DFT results

Pt3TeSe5 [R3], sheet, 1 layer by mBEEF (remark: doubtful: it includes the strain energy of another functional's geometry) -> formation energy per atom -0.42 eV atom⁻¹
AgCu2Al5 [Cm], Ga_Al defect (next to 3 Ag, 5 Al and 5 Cu), sublattice concentration 1/15 by r²SCAN -> substitutional energy 0.27 eV